Calculated properties

Formula; Symmetry; Functional; Volume [Å^3/atom]
SnGe7; I-42m; GGA-PBEsol; 19.5